TaNi2B4 (tantalum nickel boride) in Immm | r2SCAN | rigidity modulus 145 GPa | Young's modulus E 372 GPa | Poisson's ratio 0.28 | density ρ 9.45 g cm⁻³ | B 284 GPa | universal anisotropy index A^U 0.68
La-In-Ga compound La2InGa3 in Fmmm | r2SCAN | rigidity modulus 50.4 GPa | Young's modulus E 121 GPa | Poisson's ratio 0.20 | density ρ 6.56 g cm⁻³ | B 66.3 GPa | universal anisotropy index A^U 0.13
Nb4AuSnC2 (niobium gold tin carbide) in P-6m2 | r2SCAN | rigidity modulus 87.0 GPa | Young's modulus E 226 GPa | Poisson's ratio 0.30 | density ρ 9.56 g cm⁻³ | B 189 GPa | universal anisotropy index A^U 0.04
Ta-Ir compound TaIr2 in Cmmm | r2SCAN | rigidity modulus 150 GPa | Young's modulus E 390 GPa | Poisson's ratio 0.30 | density ρ 20.6 g cm⁻³ | B 324 GPa | universal anisotropy index A^U 0.76
Ni-Pt-Au compound Ni2Pt3Au in P4/mmm | r2SCAN | rigidity modulus 67.2 GPa | Young's modulus E 183 GPa | Poisson's ratio 0.36 | density ρ 17.5 g cm⁻³ | B 218 GPa | universal anisotropy index A^U 0.39
Ca3P2 (calcium phosphide) in Ia-3 | r²SCAN+rVV10 | rigidity modulus 18.9 GPa | Young's modulus E 49.6 GPa | Poisson's ratio 0.31 | density ρ 2.03 g cm⁻³ | B 43.5 GPa | universal anisotropy index A^U 0.17; vs measured: Ca3P2 (tetragonal): density 2.51 g/cm³ (288 K)
PdPt3Si4 (palladium platinum silicide) in Pm | r2SCAN | rigidity modulus 74.9 GPa | Young's modulus E 197 GPa | Poisson's ratio 0.32 | density ρ 11.1 g cm⁻³ | B 180 GPa | universal anisotropy index A^U 0.32
CdBr2 (cadmium bromide) in R-3m | r²SCAN+rVV10 | rigidity modulus 10.4 GPa | Young's modulus E 26.9 GPa | Poisson's ratio 0.29 | density ρ 5.24 g cm⁻³ | B 19.4 GPa | universal anisotropy index A^U 1.6; vs measured: CdBr2 (hexagonal): density 5.192 g/cm³